{"compound": "amorphous WO3 with 4.1 × 10¹⁴ OH/cm² (model of W native oxide)", "system": "reaction MoCl5 → MoCl4* + Cl* at a full inhibitor layer of ethanol (bound by EtOH + OH* → C2H5O* + H2O; 3.4 per nm²), 1.46 nm² surface unit cell", "method": "r²SCAN+rVV10", "remark": "one patch of a glass that a learned potential made", "dTS(Mo–O), reacting atoms [Å]": 1.80, "dTS(Cl–W), reacting atoms [Å]": 2.38, "dTS(Mo–Cl), reacting atoms [Å]": 3.20, "dTS(O–W), reacting atoms [Å]": 2.01}
{"compound": "amorphous SiO2 with 4.1 OH/nm²", "system": "reaction [C6H5O]* + MoO2Cl2 → Cl* + [C6H5O]MoO2Cl at a full inhibitor layer of phenol (bound by phenol + OH* → C6H5O* + H2O; 4.1 per nm²), 1.45 nm² surface unit cell", "method": "r²SCAN+rVV10", "remark": "one patch of a glass that a learned potential made; the slab has a lower form", "dTS(Mo–O), reacting atoms [Å]": 2.03, "dTS(Cl–Si), reacting atoms [Å]": 2.15, "dTS(Mo–Cl), reacting atoms [Å]": 2.68, "dTS(O–Si), reacting atoms [Å]": 2.14}